With r²SCAN ΔSCF on r²SCAN+rVV10 geometries, we obtain for an F atom (bonded to Ta; accepting an H bond from N; one of 5 alike) of intact adsorbed TaF5 on β-Si3N4(0001) with 6.0 NH2 and 6.0 NH per nm² (coverage 0.67 per nm²) (remark: not checked against measurements) a core-level F 1s binding-energy shift (relative to F bonded to Ta in gaseous TaF5, a mean over 5 such atoms) of -3.47 eV, an initial-state part of the F 1s shift (relative to F bonded to Ta in gaseous TaF5, a mean over 5 such atoms) of -2.19 eV and a final-state (screening) part of the F 1s shift (relative to F bonded to Ta in gaseous TaF5, a mean over 5 such atoms) of -1.28 eV.
Calculations on an F atom (in C4F5; bonded to C; one of 4 alike) of reacted hexafluorobutadiene (split into C4F5 (on Hf and O) and F (on Hf)) on fluorinated monoclinic HfO2(001), with 7.6 bridging F per nm² (coverage 0.95 per nm²) with HSE06 ΔSCF on r²SCAN+rVV10 geometries (remark: not checked against measurements; one of several forms of this termination; the surface is metastable, as it has a lower form; other products may be lower) yield a core-level F 1s binding-energy shift (relative to F bonded to C in gaseous C4F6, F-C 1.31 Å) of -0.86 eV.
With r²SCAN ΔSCF on r²SCAN+rVV10 geometries, we obtain for an F atom (bonded to B) of intact adsorbed BF3 on hydroxylated (0001) surface of wurtzite ZnO with 5.6 bridging OH groups per nm² (adsorbed at a surface density of 0.92 × 10¹⁴ per cm²) (remark: not checked against measurements; the slab has an unscreened polarization field; a bond of the surface opens) a core-level F 1s binding-energy shift (relative to F bonded to B in gaseous BF3) of -5.62 eV, an initial-state part of the F 1s shift (relative to F bonded to B in gaseous BF3) of -4.05 eV and a final-state (screening) part of the F 1s shift (relative to F bonded to B in gaseous BF3) of -1.57 eV.
With r²SCAN ΔSCF on r²SCAN+rVV10 geometries, we obtain for an F atom (in ClF, which has no bond to the surface; bonded to Cl) of reacted ClF3 (split into ClF2 (on Ti) and F (on Ti)) on NH-terminated TiN(111) (1 ML of NH on the sites of the next N layer) (adsorbed at a surface density of 1.08 × 10¹⁴ per cm²) (remark: not checked against measurements; an idealized termination; other products may be lower; a charge-transfer final state, so the main line may lie higher) a core-level F 1s binding-energy shift (relative to F bonded to Cl in gaseous ClF3, a mean over 3 such atoms, after adding the adsorbate-free surface's work function) of -6.83 eV and a final-state (screening) part of the F 1s shift (relative to F bonded to Cl in gaseous ClF3, a mean over 3 such atoms, after adding the adsorbate-free surface's work function) of -4.00 eV.
Calculations on F on C's site next to Sc on Si's site in 4H-SiC (P63mc) (4H polytype, charge 0, on the C site with 4 Si at 1.89 Å and the Si site with 4 C at 1.89 to 1.90 Å, atom: F with 1 Si at 1.64 Å and 1 Sc at 2.01 Å, part of the defect) with PBEsol ΔSCF on r²SCAN geometries (remark: such values missed their lab check, which had only other elements) yield a core-level F 1s binding-energy shift (relative to F on C's site at charge +1) of -0.58 eV.
Calculations on an F atom (bonded to C; one of 6 alike) of intact adsorbed hexafluorobutadiene on bare Ir(111) (coverage 0.98 per nm²) with r²SCAN ΔSCF on r²SCAN+rVV10 geometries (remark: not checked against measurements) yield a core-level F 1s binding-energy shift (relative to F bonded to C in gaseous C4F6, a mean over 6 such atoms, after adding the adsorbate-free surface's work function) of -3.69 eV, an initial-state part of the F 1s shift (relative to F bonded to C in gaseous C4F6, a mean over 6 such atoms, after adding the adsorbate-free surface's work function) of -1.08 eV and a final-state (screening) part of the F 1s shift (relative to F bonded to C in gaseous C4F6, a mean over 6 such atoms, after adding the adsorbate-free surface's work function) of -2.61 eV.
Calculations on an F atom (bonded to 2 Ti of the surface) of reacted HF (split into F (on Ti) and H (on O)) on hydroxylated anatase TiO2(001) at a terminal OH coverage of 4.7 nm⁻² (adsorbed at a surface density of 0.78 × 10¹⁴ per cm²) with r²SCAN ΔSCF on r²SCAN+rVV10 geometries (remark: not checked against measurements; the real surface's full reconstruction is left out; other products may be lower) yield a core-level F 1s binding-energy shift (relative to F bonded to H in gaseous HF) of -5.09 eV, an initial-state part of the F 1s shift (relative to F bonded to H in gaseous HF) of -0.94 eV and a final-state (screening) part of the F 1s shift (relative to F bonded to H in gaseous HF) of -4.15 eV.
Calculations on an F atom (bonded to Si of the surface; one of 2 alike) of reacted SF6 (split into F4S (with no bond to the surface) and 2 × F (on Si)) on F-terminated Si(100)-(2×1) (one F per dimer atom) (adsorbed at a surface density of 0.85 × 10¹⁴ per cm²) with HSE06 ΔSCF on r²SCAN+rVV10 geometries (remark: not checked against measurements; other products may be lower) yield a core-level F 1s binding-energy shift (relative to F bonded to S in gaseous SF6) of -2.71 eV.
Calculations on an F atom (in F3S; bonded to S; F-S 1.59 Å) of reacted SF4 (split into CH3F3S (with CH3 from the slab, with no bond to the surface) and F (on Si)) on α-cristobalite SiO2(101) surface with 2.4 OSi(CH3)3 and 2.4 OH groups per nm² (adsorbed at a surface density of 0.61 × 10¹⁴ per cm²) with PBEsol ΔSCF on r²SCAN+rVV10 geometries (remark: not checked against measurements; one of several forms of this termination; other products may be lower) yield a core-level F 1s binding-energy shift (relative to F bonded to S in gaseous SF4, a mean over 4 such atoms) of -1.60 eV.
With RPBE ΔSCF on r²SCAN+rVV10 geometries, we obtain for an F atom (bonded to C; one of 6 alike) of intact adsorbed hexafluoroacetylacetone (enol) on clean Cu(100) (adsorbed at a surface density of 0.99 × 10¹⁴ per cm²) (remark: not checked against measurements) a core-level F 1s binding-energy shift (relative to F bonded to C in gaseous Hhfac, a mean over 6 such atoms, after adding the adsorbate-free surface's work function) of -2.70 eV.
With r²SCAN ΔSCF on r²SCAN+rVV10 geometries, we obtain for an F atom (bonded to 2 W of the surface; one of 2 alike) of reacted SF4 (split into S (on W) and 4 × F (on W)) on clean W(110) (adsorbed at a surface density of 0.88 × 10¹⁴ per cm²) (remark: not checked against measurements; other products may be lower) a core-level F 1s binding-energy shift (relative to F bonded to S in gaseous SF4, a mean over 4 such atoms, after adding the adsorbate-free surface's work function) of -4.58 eV, an initial-state part of the F 1s shift (relative to F bonded to S in gaseous SF4, a mean over 4 such atoms, after adding the adsorbate-free surface's work function) of -0.94 eV and a final-state (screening) part of the F 1s shift (relative to F bonded to S in gaseous SF4, a mean over 4 such atoms, after adding the adsorbate-free surface's work function) of -3.64 eV.
With PBEsol ΔSCF on r²SCAN+rVV10 geometries, we obtain for an F atom (in F4S; bonded to S, and to La of the surface; F-S 1.58 Å, F-surface La 3.00 Å) of reacted SF6 (split into F4S (on La) and 2 × F (on La)) on clean (0001) surface of hexagonal La2O3 (adsorbed at a surface density of 0.83 × 10¹⁴ per cm²) (remark: not checked against measurements; other products may be lower; a little less sure, as it converged slowly) a core-level F 1s binding-energy shift (relative to F bonded to S in gaseous SF6) of -1.88 eV.
Calculations on B on Mg's site next to F on O's site in MgO (Fm-3m) (charge +2, atom: F with 5 Mg at 2.08 to 2.20 Å, part of the defect) with r²SCAN ΔSCF (remark: such values missed their lab check, which had only other elements) yield a core-level F 1s binding-energy shift (relative to F on O's site at charge +1) of -0.15 eV, an initial-state part of the F 1s shift (relative to F on O's site at charge +1) of -0.26 eV and a final-state (screening) part of the F 1s shift (relative to F on O's site at charge +1) of 0.11 eV.